Simulation summary

Calculations on a substitutional N impurity at the O site complexed with a substitutional Hf impurity at the La site in hexagonal La2O3 (charge -2, on the O site with 4 La at 2.37 to 2.45 Å, atom: N with 1 Hf at 2.02 Å and 4 La at 2.44 to 3.28 Å, part of the defect) with PBEsol ΔSCF on r2SCAN geometries (remark: such values missed their lab check) yield a N 1s core-level binding energy shift relative to substitutional N on the O site in charge state -1 of 0.15 eV. With LAK on r2SCAN geometries, we obtain for a Ga atom (bonded to 4 O; 3.37 Å from the defect) at an O vacancy (charge 0; the missing O was bonded to 3 Ga; nearest metals Ga at 1.5 Å, Ga at 1.7 Å, Ga at 2.4 Å, Ga at 3.1 Å and Ga at 3.4 Å) in amorphous Ga-Zn oxide (Ga:Zn = 5:1) (remark: such values missed their lab check; a learned potential made the glass) a ⁷¹Ga quadrupolar coupling constant C_Q of -14.3 MHz.